DFT results

Pd₂Ca₃As₄(110) surface in C2/m, film 8.1 angstroms in thickness
functional: PBEsol
surface energy: 0.86 J/m2